hcp Tl (0001) on a TiO₂ (100) (P4₂/mnm) substrate / r²SCAN+rVV10 with HSE06 band edges (remark: this method failed a lab check: a barrier's change between two metals on one substrate) / electron barrier: 0.457 eV / hole barrier: 2.92 eV
BeGeN₂ (space group No. 33) / r²SCAN+rVV10 / volume: 9.2 Å³/atom
In0.1875Ga0.8125As0.6875Sb0.3125/Al0.4375Ga0.5625As0.1875Sb0.8125 on InP(001) / HSE06+SOC / electron barrier from the first layer into the second: 0.737 eV / hole barrier from the first layer into the second: -0.214 eV / calculated first layer's gap: 0.569 eV / calculated second layer's gap: 1.09 eV
In0.375Ga0.625As0.0625Sb0.9375/In0.8125Al0.1875As on In0.125Al0.875Sb(001) / HSE06+SOC / electron barrier from the first layer into the second: -0.423 eV / hole barrier from the first layer into the second: 0.533 eV / calculated first layer's gap: 0.246 eV / calculated second layer's gap: 0.356 eV
In₀.₁₂₅Ga₀.₈₇₅As–In₀.₁₈₇₅Al₀.₅Ga₀.₃₁₂₅As heterointerface, pseudomorphic on In₀.₁₂₅Ga₀.₈₇₅As(001) / HSE06+SOC / electron barrier from the first layer into the second: 0.421 eV / hole barrier from the first layer into the second: 0.267 eV / calculated first layer's gap: 1.05 eV / calculated second layer's gap: 1.74 eV
P63mc AlN(10-10) on R-3c NaNO3(10-14) / r²SCAN+rVV10 with HSE06 band edges / valence offset (film less substrate): 2.25 eV / conduction offset (film less substrate): 2.77 eV
Fm-3m Ir(110) on P41212 Ti5Si4(101) / r²SCAN+rVV10 / work of separation: 5.76 J/m² / shortest distance across: 2.30 Å / contact potential: 0.601 eV
Pm-3m KMgF3(100) on Imma Zn2SnO4(001) [spinel (100)] / r²SCAN+rVV10 with HSE06 band edges / valence offset (film less substrate): -2.84 eV / conduction offset (film less substrate): 4.15 eV
P63/mmc BN(0001) on Immm CsO(011) / r²SCAN+rVV10 with HSE06 band edges / valence offset (film less substrate): -3.85 eV / conduction offset (film less substrate): -1.56 eV
rock-salt InTe (100)/rhombohedral Al₂O₃ (01-12) stack / r²SCAN+rVV10 (remark: this method failed a lab check: work of separation) / work of separation: 0.494 J/m²
cubic Ir (111)/rock-salt CdO (100) stack, coincidence cell 2 / r²SCAN+rVV10 (remark: this method failed a lab check: work of separation) / work of separation: 1.63 J/m²
In₀.₁₈₇₅Ga₀.₈₁₂₅As₀.₂₅Sb₀.₇₅–Al₀.₇₅Ga₀.₂₅Sb heterointerface, pseudomorphic on GaSb(001) / HSE06+SOC / electron barrier from the first layer into the second: 0.793 eV / hole barrier from the first layer into the second: 0.244 eV / calculated first layer's gap: 0.313 eV / calculated second layer's gap: 1.35 eV
Fm-3m LiBr(100) on P42/nmc Zn3P2(001) / r²SCAN+rVV10 with HSE06 band edges / valence offset (film less substrate): -3.64 eV / conduction offset (film less substrate): 1.33 eV
hafnium nickel antimonide (Hf₅NiSb₃) (space group No. 193) / r²SCAN+rVV10 / formation energy: -0.61 eV/atom
InSe (0001) (P-6m2)/orthorhombic YF₃ (101) stack / r²SCAN+rVV10 / work of separation: 0.264 J/m² / shortest distance across: 2.92 Å / interface dipole: -0.351 eV
Cd16O3S13 (space group P-4m2) / r²SCAN+rVV10 / magnetic moment: 0.00 μB/atom
HfNiAl intermetallic (space group No. 189) / r2SCAN / volume: 15.4 Å³/atom
cementite-type Pd₃P(011) slab / r2SCAN / work function: 4.89 eV
CsCl-type TbZn (110)/hexagonal GaN (11-20) stack / r²SCAN+rVV10 / shortest distance across: 2.13 Å / interface dipole: -0.968 eV
orthorhombic AgCu₂PS₄ (110) with a γ-Li₃PO₄ (100) overlayer / r²SCAN+rVV10 with HSE06 band edges / valence offset (film less substrate): -1.94 eV / conduction offset (film less substrate): 3.53 eV
Pn-3m Cu2O(110) on C2/c SrSiO3(100) / r²SCAN+rVV10 with HSE06 band edges / valence offset (film less substrate): 3.66 eV / conduction offset (film less substrate): -0.842 eV
P42/nmc ZrO2(101) on I4/mmm Th2N2Te(101) / r²SCAN+rVV10 with HSE06 band edges / valence offset (film less substrate): -3.68 eV / conduction offset (film less substrate): -0.0312 eV
Pm-3m SrTiO3(100) on Pbam Bi2Al4O9(010), fit 4 / r²SCAN+rVV10 / work of separation: 0.719 J/m² / shortest distance across: 1.84 Å / interface dipole: 0.578 eV
β-MoB (space group No. 63), partner: GaN(10-10) / r²SCAN+rVV10 / work of adhesion to GaN(10−10) by r2SCAN+rVV10: 2.09 J/m² / wetting ratio with GaN(10−10) by r2SCAN+rVV10: 0.33 / energy of the interface with GaN(10−10) by r2SCAN+rVV10: 3.15 J/m²